Computed values

Crystal & Space group & Functional & Calculated VBM–CBM gap [eV] \\
\hline
GeC & P3m1 & HSE06@PBE & 2.67 \\